Simulation summary

Q: What does ωB97X-D3(BJ) give for the gas-phase TS for WCl$_{5}$ + Si(OH)(CH$_{3}$)(OSiH$_{3}$)$_{2}$ → W(OSi(CH$_{3}$)(OSiH$_{3}$)$_{2}$)Cl$_{4}$ + HCl (doublet path; second reactant: a molecular model of a silanol beside a methyl; surface modeled: a low-k organosilicate)?
A: The length of the breaking W–Cl bond is 2.60 angstrom, the MBO of the breaking W–Cl bond is 0.51, the length of the breaking H–O bond is 1.29 angstrom, the MBO of the breaking H–O bond is 0.31, the length of the forming W–O bond is 1.96 angstrom and the MBO of the forming W–O bond is 0.78.

Q: What does PBE0-D3(BJ)//ωB97X-D3(BJ) give for the gas-phase dissociative ionization e⁻ + WO2Me → WO2 + CH3⁺ + 2 e⁻ (remark: not checked against measurements)?
A: The 0 K thermochemical limit for the reaction is 13.43 eV.